Calculations on the band of the bend of OH bonded to Si (mixed with the Si-O stretch of OH bonded to Si; the higher in wavenumber of 2 such; 2 modes per cell) at the reacting site after the step Zn-O-H* + HfCl4 → Zn-O-HfCl3* + HCl (earlier: ZnMe2 binds at O-H and loses Me as CH4, then H2O replaces the grafted group's Me with OH, releasing CH4) on α-cristobalite SiO2(101) with 4.9 single silanols per nm² (1.6 nm² cell) with GGA-PBEsol (remark: not checked against measurements; the product may have lower forms) yield an infrared intensity (per cell, field normal to the surface) of 58 km/mol.
With rev-vdW-DF2, we obtain for the band of the C-O stretch of CO bonded to Ru (the lower in wavenumber of 2 such; one mode per cell) at the reacting site after the step Ru(dmbd)(CO)3 → Ru(dmbd)(CO)2* + CO (dmbd = 2,3-dimethylbutadiene) on OH-terminated α-Al2O3(0001) with 15.3 bridging OH nm⁻² (1.4 nm² cell) (remark: the product may have lower forms) a mean length of the stretching bonds of 1.167 Å.
Calculations on a Si atom (bonded to 4 O at 1.59 to 1.69 Å; 2.5 Å from the defect's centre; 0.9 Å into the amorphous SiO2 from the SiO2/Hf0.5Zr0.5O2 interface nearest the channel's lower face) at interstitial H (charge -1; 1.6 Å into the amorphous Hf0.5Zr0.5O2 from the SiO2/Hf0.5Zr0.5O2 interface nearest the channel's lower face) in a stack of Hf0.5Zr0.5O2/SiO2 gate stack on Si(001) with PBEsol ΔSCF on HSE06 geometries (remark: atoms' shifts narrowly missed their lab check; one small model of the interface; includes a wider rearrangement of the stack; the frozen core made Si's shifts 12% too large in test molecules; includes this model's interface dipole) yield a core-level Si 2p binding-energy shift (relative to the mean line inside the Si without the defect) of 3.41 eV, an initial-state part of the Si 2p shift (relative to the mean line inside the Si without the defect) of 1.57 eV and a final-state (screening) part of the Si 2p shift (relative to the mean line inside the Si without the defect) of 1.84 eV.
Calculations on the point defect Ir_Zn in ordered Mg0.5Zn0.5O in Pmc2_1 (an ordered alloy) with HSE06 hybrid DFT (remark: a further charge may be stable; a charge may not be stable) yield a lowest stable charge of -1 e.
Calculations on the reaction Ti(CH3)2Cp2* → Ti(cyclo[CCHCHCHCH])(CH3)2(Cp)* + H* on Si-terminated C54-TiSi2(111) precovered with 5.5 I per nm² (1.82 nm² cell) with harmonic transition-state theory on rev-vdW-DF2 (remark: this method missed its lab check on clean surfaces' barriers; the surface itself rearranges; the layer rearranges into a higher form than its reference, and a lower one may exist; may be too fast, as any rise to the separated fragments isn't counted) yield a log10 of the forward rate constant in s⁻¹ (200 °C) of -0.8, a log10 of the forward rate constant in s⁻¹ (300 °C) of 1.5, a log10 of the forward rate constant in s⁻¹ (400 °C) of 3.1 and a log10 of the reaction probability per collision from the gas (300 °C, if the layer doesn't block it) of -11.3.
Calculations on monoclinic (P21/c) ZrO2 with Sc on 3.12% of the cation sites and H on 1.56% of the anion sites (stress-free, one quasi-random Zr31ScO63H cell) with HSE06 hybrid DFT (remark: not checked against measurements) yield a shortest edge of the pseudocubic cell of 5.150 Å, a middle edge of the pseudocubic cell of 5.191 Å and a longest edge of the pseudocubic cell of 5.320 Å.
With HSE06 on r2SCAN geometries, we obtain for C-site Cl impurity at the basal 30° Shockley partial dislocation with Si core in SiC in P6_3mc (4H polytype, Burgers vector 1/3⟨1-100⟩, line along ⟨11-20⟩, glide plane (0001), core structure: glide set, with its core atoms paired along the line, one defect per 12.3 Å of line) (remark: not checked against measurements) a transition level above the bulk valence band (+2/+1, in the bulk) of 2.23 eV, a transition level above the bulk valence band (+1/0, in the bulk) of 2.52 eV and a transition level above the bulk valence band (0/-1, in the bulk) of 2.86 eV.
Calculations on an O atom (bonded to 4 Zn; 3.08 Å from the defect) at interstitial H (charge +1; as a hydroxyl; nearest metals Zn at 2.4 Å, Zn at 2.5 Å, In at 2.6 Å, In at 2.9 Å and Zn at 2.9 Å) in amorphous In-Zn-O with In:Zn = 1:3 with LAK on r2SCAN geometries (remark: such values missed their lab check; a learned potential made the glass; includes a lasting rearrangement of the glass; the sign means little, as η is near 1) yield a quadrupole coupling C_Q of ¹⁷O of -1.41 MHz.
Calculations on gaseous CBr2I (name: dibromoiodomethyl radical) with binary-encounter-Bethe (BEB) theory on G0W0 levels//ωB97X-D3(BJ) (remark: not checked against measurements) yield a total electron-impact ionization cross section at 70 eV of 15.8 Å², a total electron-impact ionization cross section at 100 eV of 14.6 Å², a total electron-impact ionization cross section at 200 eV of 10.8 Å², a total electron-impact ionization cross section at 500 eV of 6.03 Å² and a total electron-impact ionization cross section at 1000 eV of 3.57 Å².
Calculations on the reaction NbCp2* + H* → Nb(Cp)* + CpH* on Si-terminated NbSi2(10-12) with harmonic transition-state theory on RPBE//rev-vdW-DF2 (remark: an adsorbate's ring lies on the surface, and has nearly left its metal; a lower path, on which other bonds change too, may exist; the barrier may be far too high, as the path may not begin at the reactant's lowest pose; the path's real top is probably higher; only an estimate, as no saddle converged) yield a log10 of the forward rate constant in s⁻¹ (200 °C, per site at unit coverages) of 0.2, a log10 of the forward rate constant in s⁻¹ (300 °C, per site at unit coverages) of 2.5 and a log10 of the forward rate constant in s⁻¹ (400 °C, per site at unit coverages) of 4.1.
With harmonic transition-state theory on RPBE//rev-vdW-DF2, we obtain for the loss of one Cl atom from adsorbed MoCl5 to the Mo(321) surface, leaving MoCl4* and Cl*, at a NH precoverage of 10.8 per nm² (1.11 nm² cell) (remark: the layer rearranges into a higher form than its reference, and a lower one may exist; the saddle has no imaginary mode on a rigid slab; may be too fast, as any rise to the separated fragments isn't counted) a log10 of the forward rate constant in s⁻¹ (200 °C) of 9.0, a log10 of the forward rate constant in s⁻¹ (300 °C) of 9.6 and a log10 of the forward rate constant in s⁻¹ (400 °C) of 10.0.
With r2SCAN+rVV10, we obtain for the etch step PF3(g) → F (on 1 In) + PF2 (on 1 P) (PF3 breaking its P-F bond) on pristine InP(110) surface (1.47 nm² cell) (remark: the saddle may be that of another motion) a zero-point correction to the activation barrier (from the adsorbed state) of -0.03 eV and a zero-point correction to the transition-state energy (relative to the separated reactants) of 0.00 eV.
Calculations on the reaction Br* + H* → HBr(g) (recombinative desorption) at two neighbouring top atoms (Si-Br and Si-H) on silicon (111) passivated with hydrogen except at the sites involved (1.15 nm² cell) with r2SCAN+rVV10 (remark: the saddle covers only part of the step) yield a change in the cell's outward dipole (at the transition state, from the surface before the step) of -0.30 e Å, a Hirshfeld charge of the reacting H atom (at the transition state) of -0.03 e and a Hirshfeld charge of the reacting Br atom (at the transition state) of -0.16 e.
With r2SCAN+rVV10, we obtain for the band of the C-H stretch of CH3 bonded to N (mixed with the antisymmetric C-H stretch of CH3 bonded to N; the higher in wavenumber of 2 such; 3 modes per cell) at the reacting site after the step Ti(NMe2)4 → Ti(NMe2)3* + NMe2* on bare Ir(111) surface (1.0 nm² cell) (remark: such values missed their lab check in r2SCAN+rVV10; the product may have lower forms) a harmonic wavenumber (intensity-weighted mean) of 2994 cm-1, an anharmonic wavenumber (Morse estimate) of 2859 cm-1 and a harmonic wavenumber with D in place of H of 2199 cm-1.
Calculations on an N vacancy complexed with added oxygen near the interface of a Si3N4 film with its Si(001) substrate (0.3 Å into the amorphous Si3N4 from interface 1) with TASK (remark: one site in one model; one charge is only metastable; the defect moves or rebonds away from this site; includes a wider rearrangement of the stack; the same calculation in HSE06 missed its lab check) yield a transition level above valence band of Si (0/-1) of 2.09 eV.
Calculations on a free-standing (001) slab, 2.86 nm thick, of Ru-Al compound Ru2Al3 in I4/mmm (20 atomic layers, both faces Al-terminated and cut 1.26 Å above the next Ru layer) with r2SCAN meta-GGA yield a density of states at the Fermi level of 0.214 states/(eV atom).
With r2SCAN meta-GGA, we obtain for a Ga atom (bonded to 4 O; 3.77 Å from the defect) at an O vacancy with one H 2.1 Å away (charge -1; as H on metal; the missing O was bonded to 2 Ga and 1 Zn; the metals nearest to the vacant site are Ga at 1.4 Å, Ga at 1.4 Å, Zn at 1.9 Å, Ga at 3.8 Å and In at 3.8 Å) in low-density a-InGaZnO4 (ρ = 5.24 g/cm³) (remark: not checked against measurements; a learned potential made the glass; metals trap two of the electrons, and in HSE06 such forms are almost never as stable as charge +1; without the cell's charged background, about 0.2 eV higher per unit of positive charge; with the core hole its sign may differ) an initial-state Ga 1s binding-energy shift (relative to its element's mean in the defect-free film) of -0.19 eV and an initial-state Ga 1s binding-energy shift (relative to the same atom without the defect) of -0.12 eV.
Calculations on an In dangling bond (backed by two P and one O) near the interface of Al2O3 on In-terminated InP(001) (0.5 Å into the InP from interface 1, the upper cation-terminated (001) face of InP against Al2O3, total charge 0, reaction: In• + HCl → In-Cl + H) with RPBE (remark: one path at one site in one model; not checked against measurements) yield a reaction energy from separated reactants to separated products of 1.21 eV.
With HSE06 hybrid DFT, we obtain for the point defect Pd_Zr in ordered Hf0.5Zr0.5O2 in P-1 (an ordered alloy) (remark: a charge may not be stable) a zero phonon line (electron capture at charge -1) of 3.03 eV, a relaxation energy (electron capture at charge -1) of 1.95 eV, a mean phonon energy (electron capture at charge -1) of 44 meV, a classical barrier to nonradiative capture (electron capture at charge -1) of 0.15 eV, an emission peak if radiative (electron capture at charge -1) of 1.07 eV and an emission width at 300 K (electron capture at charge -1) of 0.83 eV.
With HSE06 hybrid DFT, we obtain for a vacant Ge site near the boundary between SiO2 and a Ge(001) substrate (4.9 Å into the Ge from interface 1, at a site bonded to 4 Ge) (remark: one site in one model; not converged with the cell's size; this method missed its lab check) a vertical level above valence band of Ge (charge -1 to -2) of 0.51 eV, a relaxation energy after the vertical transition (charge -1 to -2) of 0.23 eV, a vertical level above valence band of Ge (charge -2 to -1) of 0.12 eV, a relaxation energy after the vertical transition (charge -2 to -1) of 0.16 eV and a mass-weighted displacement ΔQ between the charge states (-1/-2) of 5.6 amu^½ Å.
With RPBE//r2SCAN+rVV10, we obtain for the removal of one surface atom as YBr3(g) on hydroxylated bixbyite Y2O3(111) with a bridging OH coverage of 3.1 per nm², in which 3.1 OH per nm² have been replaced by Br (1.94 nm² cell) (remark: not checked against measurements; an upper bound) a removal energy (at the easiest site found, with any ligands taken from the surface) of 5.34 eV.
With transition-state theory on ωB97M-V//r2SCAN+rVV10, we obtain for the ligand transfer F* + Ga(NMe2)3 → NMe2* + GaF(NMe2)2, which hands NMe2 to a top Al atom (originally bonded to 4 F and 2 O) on AlOF in amorphous form (1.39 nm² cell) (remark: r2SCAN+rVV10 missed its lab check on barriers; a higher saddle may lie on the way; a lower path may exist; one site of one small amorphous model; the barrier may be largely the molecule's release from another site; the starting site has a lower form) a log10 of the rate constant of crossing the barrier in s⁻¹ (from the adsorbed state, 150 °C) of -29.0, a log10 of the rate constant of crossing the barrier in s⁻¹ (from the adsorbed state, 250 °C) of -21.3 and a log10 of the rate constant of crossing the barrier in s⁻¹ (from the adsorbed state, 350 °C) of -16.0.
With r2SCAN+rVV10, we obtain for (Mg_Al, O_N) defect pair at the 180° domain wall parallel to (10-10) in hexagonal wurtzite AlN (the zigzag inversion boundary IDB*, charge 0, defect at (0.333, 0.667, 0) and (-0.333, 0.333, 0) of the non-polar parent's cell, one defect per 185 Å² of wall) a shortest bond of O (in its preferred domain) of 1.89 Å and a Bader charge of O (in its preferred domain) of -1.79 e.
Calculations on Hf on Ge's site next to P on Ge's site in alpha-quartz GeO2 in P3121 (charge 0, spin 1/2, about C1 symmetry, nucleus: O with 2 Ge at 1.73 to 1.79 Å, 1.79 Å from the atom with the most spin, the lower in isotropic coupling's size of 2 such) with r2SCAN on HSE06 geometries (remark: this charge is never the stable one; in a test radical the isotropic part was over 25% off the all-electron value) yield an isotropic ¹⁷O hyperfine coupling a of -51.4 MHz and an axial ¹⁷O hyperfine coupling b (A∥ = a + 2b) of -20.4 MHz.